First-principles data

Q: What does scalar-relativistic MP2 give for a pair of neutral Ga and Ag atoms in vacuum (lowest state found, classical two-body scattering using the repulsive portion of V(R), COM collision energy) (remark: not checked against measurements)?
A: The momentum-transfer cross section (at 100 eV) is 4.39 Å² and the momentum-transfer cross section (at 300 eV) is 2.82 Å².

Task: estimate the scalar-relativistic CCSD(T) result for a pair of neutral S and I atoms in vacuum (lowest state found, classical two-body scattering using the repulsive portion of V(R), COM collision energy) (remark: not checked against measurements).
Answer: momentum-transfer cross section (at 100 eV) 4.62 Å², momentum-transfer cross section (at 300 eV) 2.72 Å² and momentum-transfer cross section (at 1000 eV) 1.37 Å²

Task: estimate the scalar-relativistic Hartree-Fock result for a pair of neutral V and Pb atoms in vacuum (lowest state found, classical two-body scattering using the repulsive portion of V(R), COM collision energy) (remark: not checked against measurements).
Answer: momentum-transfer cross section (at 100 eV) 5.05 Å², momentum-transfer cross section (at 300 eV) 3.07 Å², momentum-transfer cross section (at 1000 eV) 1.65 Å² and momentum-transfer cross section (at 3000 eV) 0.884 Å²

Q: What does scalar-relativistic r²SCAN give for an isolated pair of neutral Cu and Ba atoms (lowest electronic state found, classical scattering by the repulsive part of the potential, by centre-of-mass energy) (remark: not checked against measurements)?
A: The momentum-transfer cross section (at 100 eV) is 4.35 Å², the momentum-transfer cross section (at 300 eV) is 2.80 Å², the momentum-transfer cross section (at 1000 eV) is 1.59 Å² and the momentum-transfer cross section (at 3000 eV) is 0.845 Å².

Q: What does scalar-relativistic ωB97M-V give for a pair of neutral Ne and Pd atoms in vacuum (lowest state found, classical two-body scattering using the repulsive portion of V(R), COM collision energy) (remark: not checked against measurements)?
A: The momentum-transfer cross section (at 100 eV) is 3.20 Å², the momentum-transfer cross section (at 300 eV) is 1.88 Å², the momentum-transfer cross section (at 1000 eV) is 0.942 Å² and the momentum-transfer cross section (at 3000 eV) is 0.443 Å².

Q: What does scalar-relativistic PBE0 give for an isolated pair of neutral Na and Ni atoms (lowest electronic state found, classical scattering by the repulsive part of the potential, by centre-of-mass energy) (remark: not checked against measurements)?
A: The momentum-transfer cross section (at 100 eV) is 2.67 Å², the momentum-transfer cross section (at 300 eV) is 1.54 Å², the momentum-transfer cross section (at 1000 eV) is 0.728 Å² and the momentum-transfer cross section (at 3000 eV) is 0.337 Å².

Task: estimate the scalar-relativistic r²SCAN result for a pair of neutral Zr and Bi atoms in vacuum (lowest state found, classical two-body scattering using the repulsive portion of V(R), COM collision energy) (remark: not checked against measurements).
Answer: momentum-transfer cross section (at 100 eV) 5.92 Å², momentum-transfer cross section (at 300 eV) 3.73 Å², momentum-transfer cross section (at 1000 eV) 2.10 Å² and momentum-transfer cross section (at 3000 eV) 1.16 Å²

Task: estimate the scalar-relativistic CCSD(T) result for a pair of neutral Sn and Os atoms in vacuum (lowest state found, classical two-body scattering using the repulsive portion of V(R), COM collision energy) (remark: not checked against measurements).
Answer: momentum-transfer cross section (at 100 eV) 5.61 Å²

Q: What does scalar-relativistic CCSD(T) give for a pair of neutral N and As atoms in vacuum (lowest state found, classical two-body scattering using the repulsive portion of V(R), COM collision energy) (remark: not checked against measurements)?
A: The momentum-transfer cross section (at 100 eV) is 2.40 Å² and the momentum-transfer cross section (at 300 eV) is 1.36 Å².

Q: What does scalar-relativistic LDA give for an isolated pair of neutral Cd and Ba atoms (lowest electronic state found, classical scattering by the repulsive part of the potential, by centre-of-mass energy) (remark: not checked against measurements)?
A: The momentum-transfer cross section (at 100 eV) is 5.61 Å², the momentum-transfer cross section (at 300 eV) is 3.59 Å², the momentum-transfer cross section (at 1000 eV) is 2.06 Å² and the momentum-transfer cross section (at 3000 eV) is 1.11 Å².

Q: What does scalar-relativistic MP2 give for an isolated pair of neutral P and Cu atoms (lowest electronic state found, classical scattering by the repulsive part of the potential, by centre-of-mass energy) (remark: not checked against measurements)?
A: The momentum-transfer cross section (at 100 eV) is 2.90 Å², the momentum-transfer cross section (at 300 eV) is 1.76 Å², the momentum-transfer cross section (at 1000 eV) is 0.912 Å² and the momentum-transfer cross section (at 3000 eV) is 0.426 Å².

Task: estimate the scalar-relativistic Hartree-Fock result for a pair of neutral Ne and Cr atoms in vacuum (lowest state found, classical two-body scattering using the repulsive portion of V(R), COM collision energy) (remark: not checked against measurements).
Answer: momentum-transfer cross section (at 100 eV) 2.66 Å², momentum-transfer cross section (at 300 eV) 1.38 Å², momentum-transfer cross section (at 1000 eV) 0.657 Å² and momentum-transfer cross section (at 3000 eV) 0.290 Å²

Q: What does scalar-relativistic CCSD(T) give for a pair of neutral Sc and Ti atoms in vacuum (lowest state found, classical two-body scattering using the repulsive portion of V(R), COM collision energy) (remark: not checked against measurements)?
A: The momentum-transfer cross section (at 100 eV) is 3.24 Å², the momentum-transfer cross section (at 300 eV) is 1.89 Å², the momentum-transfer cross section (at 1000 eV) is 0.971 Å² and the momentum-transfer cross section (at 3000 eV) is 0.452 Å².

Q: What does scalar-relativistic ωB97M-V give for an isolated pair of neutral K and Rh atoms (lowest electronic state found, classical scattering by the repulsive part of the potential, by centre-of-mass energy) (remark: not checked against measurements)?
A: The momentum-transfer cross section (at 100 eV) is 3.82 Å², the momentum-transfer cross section (at 300 eV) is 2.40 Å², the momentum-transfer cross section (at 1000 eV) is 1.31 Å² and the momentum-transfer cross section (at 3000 eV) is 0.647 Å².

Q: What does scalar-relativistic MP2 give for a pair of neutral S and Co atoms in vacuum (lowest state found, classical two-body scattering using the repulsive portion of V(R), COM collision energy) (remark: not checked against measurements; far from CCSD(T), as second order isn't enough)?
A: The momentum-transfer cross section (at 100 eV) is 2.80 Å², the momentum-transfer cross section (at 300 eV) is 1.75 Å² and the momentum-transfer cross section (at 1000 eV) is 0.909 Å².

Task: estimate the scalar-relativistic Hartree-Fock result for a pair of neutral C and Pb atoms in vacuum (lowest state found, classical two-body scattering using the repulsive portion of V(R), COM collision energy) (remark: not checked against measurements).
Answer: momentum-transfer cross section (at 100 eV) 3.05 Å², momentum-transfer cross section (at 300 eV) 1.77 Å², momentum-transfer cross section (at 1000 eV) 0.885 Å² and momentum-transfer cross section (at 3000 eV) 0.409 Å²

Task: estimate the scalar-relativistic ωB97M-V result for a pair of neutral Te and Ba atoms in vacuum (lowest state found, classical two-body scattering using the repulsive portion of V(R), COM collision energy) (remark: not checked against measurements).
Answer: momentum-transfer cross section (at 100 eV) 6.56 Å², momentum-transfer cross section (at 300 eV) 4.00 Å², momentum-transfer cross section (at 1000 eV) 2.18 Å² and momentum-transfer cross section (at 3000 eV) 1.15 Å²

Q: What does scalar-relativistic PBE0 give for a pair of neutral He and N atoms in vacuum (lowest state found, classical two-body scattering using the repulsive portion of V(R), COM collision energy) (remark: not checked against measurements)?
A: The momentum-transfer cross section (at 100 eV) is 0.570 Å², the momentum-transfer cross section (at 300 eV) is 0.255 Å², the momentum-transfer cross section (at 1000 eV) is 0.0758 Å² and the momentum-transfer cross section (at 3000 eV) is 0.0184 Å².

Q: What does scalar-relativistic LDA give for an isolated pair of neutral Ge and Rh atoms (lowest electronic state found, classical scattering by the repulsive part of the potential, by centre-of-mass energy) (remark: not checked against measurements)?
A: The momentum-transfer cross section (at 100 eV) is 4.24 Å², the momentum-transfer cross section (at 300 eV) is 2.76 Å², the momentum-transfer cross section (at 1000 eV) is 1.50 Å² and the momentum-transfer cross section (at 3000 eV) is 0.808 Å².

Task: estimate the scalar-relativistic LDA result for a pair of neutral Ni and Bi atoms in vacuum (lowest state found, classical two-body scattering using the repulsive portion of V(R), COM collision energy) (remark: not checked against measurements).
Answer: momentum-transfer cross section (at 100 eV) 4.65 Å², momentum-transfer cross section (at 300 eV) 3.04 Å², momentum-transfer cross section (at 1000 eV) 1.71 Å² and momentum-transfer cross section (at 3000 eV) 0.950 Å²

Task: estimate the scalar-relativistic MP2 result for an isolated pair of neutral O and La atoms (lowest electronic state found, classical scattering by the repulsive part of the potential, by centre-of-mass energy) (remark: not checked against measurements; less sure, as one determinant describes the pair poorly; the basis may hold a barely bound electron too tightly).
Answer: momentum-transfer cross section (at 3000 eV) 0.431 Å²

Task: estimate the scalar-relativistic LDA result for a pair of neutral Li and Ga atoms in vacuum (lowest state found, classical two-body scattering using the repulsive portion of V(R), COM collision energy) (remark: not checked against measurements).
Answer: momentum-transfer cross section (at 100 eV) 1.61 Å², momentum-transfer cross section (at 300 eV) 0.817 Å², momentum-transfer cross section (at 1000 eV) 0.324 Å² and momentum-transfer cross section (at 3000 eV) 0.124 Å²

Q: What does scalar-relativistic CCSD(T) give for a pair of neutral S and Ar atoms in vacuum (lowest state found, classical two-body scattering using the repulsive portion of V(R), COM collision energy) (remark: not checked against measurements; less sure, as one determinant describes the pair poorly)?
A: The momentum-transfer cross section (at 3000 eV) is 0.356 Å².

Q: What does scalar-relativistic r²SCAN give for a pair of neutral Nb and Sn atoms in vacuum (lowest state found, classical two-body scattering using the repulsive portion of V(R), COM collision energy) (remark: not checked against measurements)?
A: The momentum-transfer cross section (at 100 eV) is 5.35 Å², the momentum-transfer cross section (at 300 eV) is 3.35 Å², the momentum-transfer cross section (at 1000 eV) is 1.86 Å² and the momentum-transfer cross section (at 3000 eV) is 1.01 Å².

Task: estimate the scalar-relativistic ωB97M-V result for a pair of neutral C and Hf atoms in vacuum (lowest state found, classical two-body scattering using the repulsive portion of V(R), COM collision energy) (remark: not checked against measurements).
Answer: momentum-transfer cross section (at 100 eV) 2.56 Å², momentum-transfer cross section (at 300 eV) 1.56 Å², momentum-transfer cross section (at 1000 eV) 0.775 Å² and momentum-transfer cross section (at 3000 eV) 0.362 Å²

Task: estimate the scalar-relativistic Hartree-Fock result for a pair of neutral He and Mn atoms in vacuum (lowest state found, classical two-body scattering using the repulsive portion of V(R), COM collision energy) (remark: not checked against measurements).
Answer: momentum-transfer cross section (at 100 eV) 1.25 Å², momentum-transfer cross section (at 300 eV) 0.571 Å², momentum-transfer cross section (at 1000 eV) 0.222 Å² and momentum-transfer cross section (at 3000 eV) 0.0744 Å²

Q: What does scalar-relativistic CCSD(T) give for a pair of neutral Al and La atoms in vacuum (lowest state found, classical two-body scattering using the repulsive portion of V(R), COM collision energy) (remark: not checked against measurements)?
A: The momentum-transfer cross section (at 100 eV) is 4.55 Å², the momentum-transfer cross section (at 300 eV) is 2.51 Å² and the momentum-transfer cross section (at 1000 eV) is 1.23 Å².

Task: estimate the scalar-relativistic MP2 result for a pair of neutral Ni and Se atoms in vacuum (lowest state found, classical two-body scattering using the repulsive portion of V(R), COM collision energy) (remark: not checked against measurements; less sure, as one determinant describes the pair poorly).
Answer: momentum-transfer cross section (at 100 eV) 3.54 Å²

Q: What does scalar-relativistic CCSD(T) give for a pair of neutral Cs and Ir atoms in vacuum (lowest state found, classical two-body scattering using the repulsive portion of V(R), COM collision energy) (remark: not checked against measurements)?
A: The momentum-transfer cross section (at 100 eV) is 5.69 Å² and the momentum-transfer cross section (at 300 eV) is 3.85 Å².

Q: What does scalar-relativistic CCSD(T) give for a pair of neutral Sr and Hf atoms in vacuum (lowest state found, classical two-body scattering using the repulsive portion of V(R), COM collision energy) (remark: not checked against measurements)?
A: The momentum-transfer cross section (at 100 eV) is 5.13 Å², the momentum-transfer cross section (at 300 eV) is 3.24 Å², the momentum-transfer cross section (at 1000 eV) is 1.81 Å² and the momentum-transfer cross section (at 3000 eV) is 1.01 Å².

Task: estimate the scalar-relativistic PBE0 result for an isolated pair of neutral Li and Re atoms (lowest electronic state found, classical scattering by the repulsive part of the potential, by centre-of-mass energy) (remark: not checked against measurements).
Answer: momentum-transfer cross section (at 100 eV) 2.08 Å², momentum-transfer cross section (at 300 eV) 1.14 Å², momentum-transfer cross section (at 1000 eV) 0.520 Å² and momentum-transfer cross section (at 3000 eV) 0.220 Å²

Task: estimate the scalar-relativistic Hartree-Fock result for a pair of neutral Cl and Bi atoms in vacuum (lowest state found, classical two-body scattering using the repulsive portion of V(R), COM collision energy) (remark: not checked against measurements).
Answer: momentum-transfer cross section (at 100 eV) 4.93 Å², momentum-transfer cross section (at 300 eV) 2.96 Å², momentum-transfer cross section (at 1000 eV) 1.56 Å² and momentum-transfer cross section (at 3000 eV) 0.789 Å²